compound, system, theory, remark, result
amorphous-phase InGaZnO₄, "O atom (bonded to 2 In and 1 Ga; 2.39 Å from the defect) at an O vacancy holding one H (charge -1; as H on metal; the missing O was bonded to 2 Ga and 1 Zn; nearest metals Zn at 1.6 Å, Ga at 1.8 Å, Ga at 1.9 Å, Zn at 3.2 Å and In at 3.3 Å)", DFT-r2SCAN, "such values missed their lab check; a learned potential made the glass; it may ionize in a larger cell; metals trap two of the electrons, and in HSE06 such forms are almost never as stable as charge +1", quadrupole coupling C_Q of ¹⁷O 6.28 MHz; field-gradient asymmetry η 0.07
non-crystalline In–Ga–Zn oxide with [In]:[Ga]:[Zn] = 10:1:1, "O atom (bonded to 3 In and 1 Ga at 1.99 to 2.24 Å), quenched structure 3, no defects", LAK on r2SCAN geometries, such values missed their lab check; a learned potential made the glass, quadrupole coupling C_Q of ¹⁷O 1.75 MHz
non-crystalline In–Ga–Zn oxide with [In]:[Ga]:[Zn] = 1:1:2, "O atom (bonded to 2 Ga and 1 Zn; 3.39 Å from the defect) at an O vacancy (charge +2; the missing O was bonded to 1 In, 1 Ga and 2 Zn; nearest metals Zn at 2.4 Å, In at 2.5 Å, Zn at 2.7 Å, Zn at 2.9 Å and Ga at 3.0 Å)", DFT-r2SCAN, such values missed their lab check; a learned potential made the glass; includes a lasting rearrangement of the glass, quadrupole coupling C_Q of ¹⁷O 5.13 MHz; field-gradient asymmetry η 0.12
non-crystalline In–Ga–Zn oxide with [In]:[Ga]:[Zn] = 2:2:1, "O atom (bonded to 2 Ga and 2 Zn at 1.87 to 2.12 Å), quenched structure 7, no defects", r2SCAN with semicore states, "such values missed their lab check; a learned potential made the glass; the sign means little, as η is near 1", quadrupole coupling C_Q of ¹⁷O -3.21 MHz
non-crystalline In–Ga–Zn oxide with [In]:[Ga]:[Zn] = 4:2:3, "O atom (bonded to 1 In, 1 Ga and 1 Zn; 2.89 Å from the defect) at interstitial H (charge +1; as a hydroxyl; nearest metals Zn at 2.3 Å, Zn at 2.4 Å, Zn at 2.8 Å, In at 2.9 Å and Zn at 2.9 Å)", LAK on r2SCAN geometries, "such values missed their lab check; a learned potential made the glass; the sign means little, as η is near 1", quadrupole coupling C_Q of ¹⁷O -3.02 MHz
non-crystalline In–Ga–Zn oxide with [In]:[Ga]:[Zn] = 3:1:1, "O atom (bonded to 1 In, 1 Ga and 2 Zn; 2.91 Å from the defect) at an O vacancy holding one H (charge +1; as H on metal; the missing O was bonded to 3 In and 1 Ga; nearest metals Ga at 1.7 Å, In at 2.3 Å, In at 2.6 Å, In at 2.7 Å and In at 3.3 Å)", DFT-r2SCAN, "such values missed their lab check; a learned potential made the glass; the sign means little, as η is near 1", quadrupole coupling C_Q of ¹⁷O -1.99 MHz; field-gradient asymmetry η 0.91
non-crystalline In–Ga–Zn oxide with [In]:[Ga]:[Zn] = 1:1:4, "O atom (bonded to 1 In and 2 Zn; to 2 In and 2 Zn without the defect; 3.30 Å from the defect) at an O vacancy holding one H (charge +1; as H on metal; the missing O was bonded to 1 In, 1 Ga and 1 Zn; nearest metals In at 1.8 Å, Zn at 2.5 Å, Ga at 2.6 Å, In at 3.2 Å and Zn at 3.4 Å)", LAK on r2SCAN geometries, such values missed their lab check; a learned potential made the glass, quadrupole coupling C_Q of ¹⁷O 4.33 MHz
amorphous In-Zn oxide (In:Zn = 1:3), "O atom (bonded to 2 In and 2 Zn; 3.74 Å from the defect) at an O vacancy holding one H (charge +1; as H on metal; the missing O was bonded to 2 In and 2 Zn; nearest metals Zn at 1.8 Å, Zn at 2.3 Å, In at 2.5 Å, In at 2.6 Å and Zn at 2.8 Å)", DFT-r2SCAN, such values missed their lab check; a learned potential made the glass, quadrupole coupling C_Q of ¹⁷O -1.68 MHz; field-gradient asymmetry η 0.80
amorphous In-Ga-Zn oxide (In:Ga:Zn = 2:1:1), "O atom (bonded to 3 In and 1 Zn; to 1 In, 1 Ga and 1 Zn without the defect; 3.36 Å from the defect) at interstitial H (charge -1; as a hydroxyl; nearest metals Ga at 2.4 Å, Zn at 2.6 Å, Ga at 2.6 Å, Ga at 2.6 Å and In at 2.9 Å)", LAK on r2SCAN geometries, "such values missed their lab check; a learned potential made the glass; the structure isn't a minimum in HSE06; metals trap two of the electrons, and in HSE06 such forms are almost never as stable as charge +1; includes a lasting rearrangement of the glass", quadrupole coupling C_Q of ¹⁷O -0.95 MHz
non-crystalline In–Ga–Zn oxide with [In]:[Ga]:[Zn] = 3:1:2, "O atom (bonded to 2 In and 1 Ga; 2.86 Å from the defect) at an O vacancy holding one H (charge +1; as H on metal; the missing O was bonded to 3 In and 1 Zn; nearest metals Zn at 2.0 Å, In at 2.2 Å, In at 2.5 Å, In at 2.5 Å and In at 3.6 Å)", DFT-r2SCAN, such values missed their lab check; a learned potential made the glass, quadrupole coupling C_Q of ¹⁷O 5.46 MHz; field-gradient asymmetry η 0.20
non-crystalline In–Ga–Zn oxide with [In]:[Ga]:[Zn] = 1:3:6, "O atom (bonded to 1 Ga and 2 Zn; 2.89 Å from the defect) at an O vacancy holding one H (charge -1; as H on metal; the missing O was bonded to 1 In and 2 Zn; nearest metals Zn at 1.8 Å, In at 2.1 Å, Zn at 2.8 Å, Zn at 2.8 Å and Zn at 3.0 Å)", LAK on r2SCAN geometries, "such values missed their lab check; a learned potential made the glass; it may ionize in a larger cell; metals trap two of the electrons, and in HSE06 such forms are almost never as stable as charge +1", quadrupole coupling C_Q of ¹⁷O 2.04 MHz
non-crystalline In–Ga–Zn oxide with [In]:[Ga]:[Zn] = 1:3:2, "O atom (bonded to 3 Ga; 3.08 Å from the defect) at an O vacancy (charge 0; the missing O was bonded to 1 In, 1 Ga and 1 Zn; nearest metals Zn at 1.7 Å, In at 2.0 Å, Ga at 2.6 Å, Zn at 3.2 Å and Ga at 3.6 Å)", HSE06 on r2SCAN geometries, such values missed their lab check; a learned potential made the glass, quadrupole coupling C_Q of ¹⁷O 5.73 MHz